First-principles data

With r2SCAN meta-GGA, we obtain for the (0001) facet of TaFe intermetallic [R3̄m] a surface energy of 2.8 J/m².

Calculations on the (0001) facet of trigonal platinum dibismuthide [P31m] with r2SCAN meta-GGA yield a surface energy of 0.2 J/m².

With GGA-PBEsol, we obtain for the (10-10) surface of Ti3SiN2 [P63/mmc] a surface energy of 1.8 J/m².

With r2SCAN meta-GGA, we obtain for the (112̄4) facet of ZrCuGa intermetallic [P6₃/mmc] a surface energy of 1.7 J/m².

Calculations on the (201) facet of hafnium zirconium carbide (Hf₄ZrC₄) [C2/m] with r2SCAN meta-GGA yield a surface energy of 2.4 J/m².

With r2SCAN meta-GGA, we obtain for the (211) facet of silver indium gallium sulfide (Ag₂InGaS₄) [I4̄] a surface energy of 0.6 J/m².

With r2SCAN meta-GGA, we obtain for the (101) facet of hafnium titanium nitride (HfTi₄N₄) [C2/m] a surface energy of 1.7 J/m².

Calculations on the (0001) facet of palladium sulfide (Pd₃S₄) [R3̄m] with vdW-DF-cx yield a surface energy of 0.3 J/m².

Calculations on the (112̄0) facet of Th₃Pd₄ intermetallic [R3̄] with r²SCAN+rVV10 yield a surface energy of 1.5 J/m².

With r²SCAN+rVV10, we obtain for the (010) facet of Ag₈Cd₃AuGe₄Te₁₂Se₄ [Cm] a surface energy of 0.4 J/m².

Calculations on the (60-1) surface of BaBi2O4 [C2/m] with r2SCAN meta-GGA yield a surface energy of 0.1 J/m².

With r2SCAN meta-GGA, we obtain for the (112̄0) facet of zinc gallate [R3̄] a surface energy of 1.2 J/m².

Calculations on the (201̄) facet of barium indium oxide (Ba₅In₂O₂) [C2/m] with r²SCAN+rVV10 yield a surface energy of 0.5 J/m².

With r2SCAN meta-GGA, we obtain for the (112̄1) facet of GdPdIn intermetallic [P6̄2m] a surface energy of 1.1 J/m².

With r2SCAN meta-GGA, we obtain for the (112̄1) facet of langasite-type STGS a surface energy of 1.2 J/m².

With r2SCAN meta-GGA, we obtain for the (101̄2) facet of NaGeAs [P6₃mc] (remark: may be polar) a surface energy of 0.7 J/m².

Calculations on the (110) facet of vanadium arsenide [P6₃/mmc] with r²SCAN+rVV10 yield a surface energy of 1.7 J/m².

With r2SCAN meta-GGA, we obtain for the (51-2) surface of AgMgGaTe3 [Cm] a surface energy of 0.3 J/m².

With r2SCAN meta-GGA, we obtain for the (013) facet of Ba₄Zn₃Al intermetallic [Pmm2] a surface energy of 0.5 J/m².

With r2SCAN meta-GGA, we obtain for the (10-11) surface of Nb7S8 [P3m1] a surface energy of 0.9 J/m².

With r2SCAN meta-GGA, we obtain for the (101̄0) facet of Er₃CuAu₂Al₃ intermetallic [P6̄2m] a surface energy of 1.5 J/m².

Calculations on the (202̄1) facet of Zr₂Fe₃Al intermetallic [P6₃/mmc] with r2SCAN meta-GGA yield a surface energy of 2.3 J/m².

Calculations on the (001) facet of zirconium titanium nitride (Zr₂TiN) [Immm] with r2SCAN meta-GGA yield a surface energy of 1.9 J/m².

Calculations on the (100) surface of MgTa3Os4 [I4/mmm] with r2SCAN meta-GGA yield a surface energy of 2.7 J/m².